Relaxed structures from a DFT study of B2H6 adsorbed on hydroxylated β-Ga2O3(010), with 5.8 terminal OH and 5.8 bridging OH per nm²

They can include metastable forms and reference structures, such as a clean host or a free molecule. Learned potentials proposed many of the starting structures, and made any amorphous part.

A slab (B2Ga48H38O88), relaxed in r2SCAN+rVV10 with the first 64 atoms held:
176
Lattice="11.595 0 0 -2.9132 11.8541 0 0 0 33" pbc="T T F"
H 0.086 2.013 5
H 5.877 2.017 5.003
H 3.481 5.823 5.08
H 9.279 5.826 5.08
H 0.776 6.104 5.14
H 6.575 6.106 5.142
H 3.143 9.469 5.338
H 8.938 9.467 5.337
O 2.661 6.245 5.365
O 8.458 6.245 5.366
O -0.102 5.953 5.536
O 5.697 5.956 5.538
O 2.764 10.25 5.752
O 8.56 10.249 5.751
O -0.211 1.915 5.909
O 5.583 1.913 5.912
H -0.789 7.461 6.334
H 5.008 7.463 6.335
H 4.661 0.448 6.402
H 10.461 0.448 6.402
H -1.98 11.414 6.382
H 3.818 11.414 6.382
H 4.384 3.201 6.571
H 10.173 3.206 6.567
Ga 0.117 4.928 7.009
Ga 5.914 4.929 7.009
Ga 2.827 6.977 6.999
Ga 8.624 6.977 7
O 1.466 0.061 7.066
O 7.263 0.061 7.067
O -1.32 7.886 7.054
O 4.476 7.888 7.054
O 1.3 11.826 7.138
O 7.098 11.827 7.137
O 1.547 3.789 7.156
O 7.344 3.789 7.156
O 4.306 3.982 7.152
O 10.102 3.982 7.155
O 1.374 8.075 7.207
O 7.172 8.075 7.207
Ga 1.709 9.922 7.244
Ga 7.506 9.922 7.244
Ga 1.116 1.959 7.26
Ga 6.912 1.959 7.261
Ga 2.921 4.041 8.534
Ga 8.717 4.042 8.535
Ga 4.236 1.048 8.644
Ga 10.034 1.049 8.644
O 2.686 2.036 8.598
O 8.483 2.036 8.598
O 0.06 5.902 8.586
O 5.857 5.903 8.587
O 2.857 5.961 8.554
O 8.654 5.961 8.554
Ga -0.029 7.827 8.558
Ga 5.768 7.827 8.558
O 0.17 9.835 8.603
O 5.967 9.835 8.604
Ga -1.381 10.825 8.586
Ga 4.416 10.825 8.587
O 2.834 9.941 8.747
O 8.632 9.941 8.747
O 0.025 1.931 8.768
O 5.823 1.93 8.769
O 4.151 3.98 10.05
O 9.948 3.981 10.048
O -1.292 7.881 10.039
O 4.506 7.879 10.043
O 1.543 3.847 10.136
O 7.338 3.85 10.132
Ga -0.033 4.839 10.071
Ga 5.761 4.845 10.077
Ga 2.899 7.001 10.072
Ga 8.696 7.005 10.07
O 1.33 8.012 10.139
O 7.128 8.014 10.142
O 4.277 0.046 10.186
O 10.073 0.048 10.188
Ga 1.328 1.871 10.222
Ga 7.127 1.873 10.215
Ga 1.546 9.989 10.209
Ga 7.349 9.991 10.215
O -1.402 11.815 10.157
O 4.393 11.817 10.152
Ga 2.991 4.041 11.572
Ga 8.782 4.05 11.561
O 0.049 5.899 11.575
O 5.845 5.899 11.586
O 2.819 5.96 11.591
O 8.613 5.966 11.589
Ga -0.127 7.817 11.566
Ga 5.67 7.816 11.572
O 0.089 9.804 11.645
O 5.893 9.799 11.647
Ga 4.35 1.061 11.726
Ga 10.154 1.066 11.731
O 0.176 1.921 11.749
O 5.962 1.931 11.743
O 2.776 2.057 11.657
O 8.574 2.06 11.65
O 2.705 9.936 11.742
Ga -1.48 10.817 11.715
Ga 4.32 10.802 11.695
O 8.503 9.944 11.752
O 4.293 3.984 13.01
O 10.087 4.001 13.004
O -1.419 7.855 13.015
O 4.385 7.866 13.023
Ga 0.081 4.885 13.094
Ga 5.871 4.885 13.112
Ga 2.803 6.973 13.126
Ga 8.592 6.967 13.13
Ga 7.215 1.902 13.225
O 1.637 3.901 13.181
O 7.435 3.91 13.157
O 1.239 7.949 13.154
O 7.036 7.952 13.178
Ga 1.435 9.953 13.223
Ga 7.235 9.962 13.239
O 4.377 11.826 13.231
O 4.28 0.031 13.25
O 10.07 0.036 13.254
Ga 1.43 1.901 13.263
O -1.425 11.832 13.266
Ga 3.216 4.012 14.547
Ga 8.989 3.998 14.514
Ga -0.309 7.848 14.529
Ga 5.496 7.844 14.549
O 2.832 2.164 14.629
O 8.579 2.158 14.619
O 2.825 5.905 14.646
O 5.857 5.939 14.631
O 0.087 5.953 14.611
O 0.041 9.695 14.584
O 5.828 9.707 14.601
O 0.047 1.959 14.664
O 5.899 1.962 14.739
O 8.644 5.889 14.655
O 8.536 9.905 14.745
Ga 4.253 1.029 14.811
Ga 10.019 1.036 14.813
O 2.737 9.886 14.751
Ga -1.402 10.806 14.81
Ga 4.381 10.808 14.775
H -0.02 2.744 15.239
H 5.348 5.433 15.33
H -0.368 5.466 15.339
H 9.158 6.396 15.349
H 6.469 1.596 15.448
H 3.337 6.396 15.351
H 2.186 10.322 15.446
H 8 10.299 15.473
O 10.308 4.037 15.867
O 4.325 4.3 16.01
O -1.378 7.535 16.017
O 4.377 7.567 16.012
O 10.196 0.004 16.284
H 4.794 3.516 16.31
H 7.253 7.725 16.349
H 3.884 8.346 16.285
O 1.524 11.841 16.283
O 4.388 11.825 16.283
H -1.789 8.324 16.381
O -1.215 11.525 16.447
H 0.907 0.14 16.736
H 0.637 11.7 16.665
H 3.543 11.732 16.748
H 6.417 11.734 16.702
H 9.995 4.027 16.775
H 7.405 4.922 17.054
H 6.061 6.42 17.42
B 6.946 7.393 17.455
B 7.063 5.71 17.884
H 7.949 6.673 17.941
H 6.623 8.198 18.265
H 6.802 5.366 18.99

A slab (B2Ga48H38O88), relaxed in r2SCAN+rVV10 with the first 64 atoms held:
176
Lattice="11.595 0 0 -2.9132 11.8541 0 0 0 33" pbc="T T F"
H 0.086 2.013 5
H 5.877 2.017 5.003
H 3.481 5.823 5.08
H 9.279 5.826 5.08
H 0.776 6.104 5.14
H 6.575 6.106 5.142
H 3.143 9.469 5.338
H 8.938 9.467 5.337
O 2.661 6.245 5.365
O 8.458 6.245 5.366
O -0.102 5.953 5.536
O 5.697 5.956 5.538
O 2.764 10.25 5.752
O 8.56 10.249 5.751
O -0.211 1.915 5.909
O 5.583 1.913 5.912
H -0.789 7.461 6.334
H 5.008 7.463 6.335
H 4.661 0.448 6.402
H 10.461 0.448 6.402
H -1.98 11.414 6.382
H 3.818 11.414 6.382
H 4.384 3.201 6.571
H 10.173 3.206 6.567
Ga 0.117 4.928 7.009
Ga 5.914 4.929 7.009
Ga 2.827 6.977 6.999
Ga 8.624 6.977 7
O 1.466 0.061 7.066
O 7.263 0.061 7.067
O -1.32 7.886 7.054
O 4.476 7.888 7.054
O 1.3 11.826 7.138
O 7.098 11.827 7.137
O 1.547 3.789 7.156
O 7.344 3.789 7.156
O 4.306 3.982 7.152
O 10.102 3.982 7.155
O 1.374 8.075 7.207
O 7.172 8.075 7.207
Ga 1.709 9.922 7.244
Ga 7.506 9.922 7.244
Ga 1.116 1.959 7.26
Ga 6.912 1.959 7.261
Ga 2.921 4.041 8.534
Ga 8.717 4.042 8.535
Ga 4.236 1.048 8.644
Ga 10.034 1.049 8.644
O 2.686 2.036 8.598
O 8.483 2.036 8.598
O 0.06 5.902 8.586
O 5.857 5.903 8.587
O 2.857 5.961 8.554
O 8.654 5.961 8.554
Ga -0.029 7.827 8.558
Ga 5.768 7.827 8.558
O 0.17 9.835 8.603
O 5.967 9.835 8.604
Ga -1.381 10.825 8.586
Ga 4.416 10.825 8.587
O 2.834 9.941 8.747
O 8.632 9.941 8.747
O 0.025 1.931 8.768
O 5.823 1.93 8.769
O 4.149 3.977 10.048
O 9.948 3.979 10.047
O -1.294 7.878 10.04
O 4.503 7.88 10.039
O 1.541 3.847 10.134
O 7.339 3.847 10.134
Ga -0.035 4.838 10.069
Ga 5.761 4.836 10.067
Ga 2.897 7.002 10.074
Ga 8.694 7.001 10.074
O 1.329 8.014 10.14
O 7.127 8.014 10.137
O 4.275 0.048 10.188
O 10.073 0.049 10.188
Ga 1.329 1.869 10.221
Ga 7.128 1.868 10.221
Ga 1.549 9.992 10.213
Ga 7.347 9.993 10.21
O -1.401 11.815 10.157
O 4.395 11.813 10.158
Ga 2.984 4.042 11.564
Ga 8.782 4.041 11.562
O 0.049 5.901 11.571
O 5.844 5.901 11.565
O 2.813 5.959 11.594
O 8.61 5.959 11.593
Ga -0.129 7.818 11.565
Ga 5.671 7.817 11.563
O 0.089 9.8 11.649
O 5.887 9.8 11.645
Ga 4.353 1.065 11.73
Ga 10.151 1.065 11.732
O 0.173 1.923 11.744
O 5.971 1.921 11.744
O 2.775 2.059 11.662
O 8.574 2.059 11.66
O 2.706 9.94 11.747
O 8.506 9.942 11.742
Ga -1.478 10.817 11.715
Ga 4.318 10.812 11.713
O 4.29 4.005 13.001
O 10.088 4.008 13.001
O -1.414 7.844 13.021
O 4.38 7.848 13.016
Ga 0.081 4.891 13.091
Ga 5.877 4.892 13.085
Ga 2.799 6.956 13.139
Ga 8.595 6.958 13.138
O 4.262 0.029 13.249
O 10.064 0.029 13.25
O 1.638 3.909 13.175
O 7.431 3.905 13.174
O 1.244 7.945 13.166
O 7.04 7.945 13.151
Ga 1.44 9.957 13.231
Ga 7.237 9.955 13.223
Ga 1.409 1.9 13.263
Ga 7.206 1.892 13.263
O -1.437 11.83 13.269
O 4.361 11.824 13.265
Ga 3.213 3.999 14.527
Ga 9.001 3.992 14.513
Ga -0.299 7.849 14.531
Ga 5.497 7.849 14.526
O 0.018 1.974 14.644
O 2.786 2.165 14.646
O 8.583 2.159 14.636
O 0.11 5.952 14.612
O 5.915 5.962 14.598
O 0.037 9.698 14.588
O 5.837 9.693 14.581
O 5.826 1.949 14.656
O 2.865 5.89 14.679
O 8.656 5.889 14.675
O 2.735 9.893 14.742
O 8.534 9.869 14.726
Ga 4.212 1.018 14.812
Ga 10.012 1.019 14.816
Ga -1.417 10.794 14.808
Ga 4.39 10.796 14.809
H -0.062 2.767 15.209
H 5.727 2.756 15.202
H -0.338 5.47 15.346
H 5.468 5.46 15.323
H 3.395 6.401 15.363
H 9.189 6.389 15.36
H 7.992 10.277 15.442
H 2.199 10.299 15.464
O 4.601 4.045 15.82
O 10.323 4.05 15.862
O -1.346 7.518 16.027
O 4.445 7.518 16.021
O 1.481 11.844 16.286
O 7.315 11.816 16.267
H -1.735 8.298 16.433
H 4.06 8.297 16.432
O -1.342 11.549 16.443
O 4.563 11.519 16.446
H 6.671 0.114 16.729
H 4.307 4.009 16.734
H 1.621 4.07 16.665
H 0.613 11.686 16.692
H 6.441 11.665 16.67
H -2.242 11.77 16.728
H 10.041 3.926 16.771
H 1.699 2.108 17.217
B 1.947 3.345 17.56
H -0.261 2.093 17.779
H 3.032 3.417 18.048
B 0.838 2.187 18.221
H 1.064 3.46 18.515
H 1.211 1.511 19.121

A slab (B2Ga48H38O88), relaxed in r2SCAN+rVV10 with the first 64 atoms held:
176
Lattice="11.595 0 0 -2.9132 11.8541 0 0 0 33" pbc="T T F"
H 0.086 2.013 5
H 5.877 2.017 5.003
H 3.481 5.823 5.08
H 9.279 5.826 5.08
H 0.776 6.104 5.14
H 6.575 6.106 5.142
H 3.143 9.469 5.338
H 8.938 9.467 5.337
O 2.661 6.245 5.365
O 8.458 6.245 5.366
O -0.102 5.953 5.536
O 5.697 5.956 5.538
O 2.764 10.25 5.752
O 8.56 10.249 5.751
O -0.211 1.915 5.909
O 5.583 1.913 5.912
H -0.789 7.461 6.334
H 5.008 7.463 6.335
H 4.661 0.448 6.402
H 10.461 0.448 6.402
H -1.98 11.414 6.382
H 3.818 11.414 6.382
H 4.384 3.201 6.571
H 10.173 3.206 6.567
Ga 0.117 4.928 7.009
Ga 5.914 4.929 7.009
Ga 2.827 6.977 6.999
Ga 8.624 6.977 7
O 1.466 0.061 7.066
O 7.263 0.061 7.067
O -1.32 7.886 7.054
O 4.476 7.888 7.054
O 1.3 11.826 7.138
O 7.098 11.827 7.137
O 1.547 3.789 7.156
O 7.344 3.789 7.156
O 4.306 3.982 7.152
O 10.102 3.982 7.155
O 1.374 8.075 7.207
O 7.172 8.075 7.207
Ga 1.709 9.922 7.244
Ga 7.506 9.922 7.244
Ga 1.116 1.959 7.26
Ga 6.912 1.959 7.261
Ga 2.921 4.041 8.534
Ga 8.717 4.042 8.535
Ga 4.236 1.048 8.644
Ga 10.034 1.049 8.644
O 2.686 2.036 8.598
O 8.483 2.036 8.598
O 0.06 5.902 8.586
O 5.857 5.903 8.587
O 2.857 5.961 8.554
O 8.654 5.961 8.554
Ga -0.029 7.827 8.558
Ga 5.768 7.827 8.558
O 0.17 9.835 8.603
O 5.967 9.835 8.604
Ga -1.381 10.825 8.586
Ga 4.416 10.825 8.587
O 2.834 9.941 8.747
O 8.632 9.941 8.747
O 0.025 1.931 8.768
O 5.823 1.93 8.769
O -1.3 7.885 10.046
O 4.151 3.989 10.068
O 9.945 3.973 10.062
Ga -0.04 4.842 10.074
Ga 5.767 4.849 10.079
Ga 2.884 6.994 10.078
Ga 8.69 7 10.075
O 4.489 7.894 10.052
O 4.272 0.042 10.196
O 10.073 0.032 10.191
Ga 1.325 1.884 10.215
Ga 7.121 1.865 10.214
O 7.338 3.841 10.159
O 1.544 3.857 10.158
O 1.321 8.015 10.151
O 7.113 8.012 10.174
Ga 1.56 9.987 10.195
Ga 7.352 9.982 10.185
O -1.4 11.832 10.152
O 4.404 11.805 10.178
Ga 8.789 4.033 11.573
Ga 2.982 4.059 11.573
O 0.034 5.904 11.587
O 5.844 5.913 11.608
O 2.843 5.989 11.638
O 8.6 5.958 11.609
Ga -0.138 7.814 11.559
Ga 5.63 7.821 11.565
Ga 10.152 1.043 11.728
Ga 4.343 1.064 11.727
O 8.575 2.034 11.695
O 2.763 2.065 11.695
O 0.093 9.81 11.678
O 5.911 9.786 11.737
O 8.546 9.916 11.704
Ga -1.463 10.839 11.698
Ga 4.328 10.805 11.732
O 0.16 1.924 11.763
O 5.972 1.902 11.768
O 2.712 9.933 11.753
O 10.086 4.003 13.047
O -1.422 7.854 13.048
O 4.254 3.978 13.052
Ga 5.862 4.835 13.086
Ga 0.059 4.934 13.129
O 4.452 7.881 13.121
Ga 7.23 1.896 13.249
O 1.604 3.935 13.224
O 7.44 3.883 13.186
Ga 8.603 6.928 13.156
Ga 2.824 7.026 13.164
O 1.215 7.935 13.167
Ga 1.411 9.948 13.19
Ga 7.359 9.938 13.175
O 4.294 0.035 13.302
Ga 1.387 1.924 13.257
O -1.435 11.842 13.274
O 4.354 11.803 13.338
O 7.174 11.832 13.27
O 7.087 7.999 13.367
Ga 8.988 3.968 14.55
Ga -0.304 7.865 14.538
Ga 3.139 4.044 14.552
O 5.889 5.843 14.645
Ga 5.581 7.732 14.608
O 2.785 9.679 14.617
Ga 4.215 1.174 14.735
O 5.875 1.969 14.713
O 8.573 2.126 14.681
O 2.716 2.187 14.685
O 8.621 5.854 14.702
O 0.066 5.981 14.698
O 2.845 5.958 14.727
O 0.121 9.71 14.696
O 8.611 9.916 14.724
Ga 10.007 0.998 14.794
O 0.043 1.895 14.777
Ga -1.345 10.822 14.8
O 5.828 9.787 14.873
Ga 4.228 10.824 14.865
H 8.773 9.059 15.182
H -0.111 2.743 15.251
H 5.829 2.755 15.292
H 5.419 5.351 15.367
H -0.394 5.466 15.405
H 3.362 6.408 15.437
H 9.079 6.367 15.412
H 2.272 9.552 15.428
H 6.385 10.155 15.601
O 4.468 4.027 15.915
O 10.331 4.032 15.905
O -1.658 7.815 15.888
O 4.615 7.52 16.161
O 6.945 11.791 16.302
H 1.379 0.715 16.357
O -1.134 11.688 16.414
O 4.174 0.465 16.494
H 3.221 0.054 16.637
O 3.777 11.364 16.583
H 4.561 8.288 16.738
H 2.072 11.824 16.749
H 10.055 3.794 16.795
H 4.16 4.01 16.825
H -1.394 8.052 16.783
H 7.841 2.27 17.281
B 10.334 0.313 17.498
H 10.903 1.373 17.633
H 5.142 9.994 17.685
B 4.306 10.864 17.712
H 7.833 2.496 17.992
H 7.252 11.447 18.447
H 3.893 11.268 18.766
